Computed values

Task: estimate the vdW-DF2 result for ordered Hf1.5Ti1.5CrN4 in Immm (remark: doubtful: it includes the strain energy of another functional's geometry).
Answer: formation energy -1.54 eV per atom

Task: estimate the PET-MAD-S 1.6 (machine-learned potential) result for CaMg3F8 in Pm-3m.
Answer: formation energy -3.80 eV per atom

Q: What does DFT-PBEsol give for Ni2CuSn in Ama2?
A: The formation energy is -0.15 eV per atom.

Task: estimate the DFT-r2SCAN result for CrSi2-type tantalum digermanide.
Answer: formation energy -0.20 eV per atom

Q: What does MACE-MPA-0 (machine-learned potential) give for KAgLi2Ta2Nb2O12 in R3?
A: The formation energy is -2.53 eV per atom.

Task: estimate the PBE+rVV10L result for a 2D slab of mackinawite (iron(II) sulfide) (1 monolayer) (remark: doubtful: it includes the strain energy of another functional's geometry).
Answer: formation energy -0.48 eV per atom

Q: What does DFT-PBEsol give for BaSr3Zr2Sn2O12 in I4mm?
A: The formation energy is -2.82 eV per atom.

Task: estimate the DFT (LDA) result for ReCoP in Pnma (remark: doubtful: it includes the strain energy of another functional's geometry).
Answer: formation energy -0.45 eV per atom

Q: What does DFT-PBE give for ordered Si0.5Ge0.5C7 in Imm2?
A: The formation energy is 0.55 eV per atom.

Q: What does DFT-PBE give for Si3GeSn2 in Imm2?
A: The formation energy is 0.13 eV per atom.

Q: What does DFT-PBEsol give for ZrTi2N3 in I4/mmm?
A: The formation energy is -1.90 eV per atom.

Q: What does DFT-PBEsol give for YRu2Si2 in I4/mmm?
A: The formation energy is -0.93 eV per atom.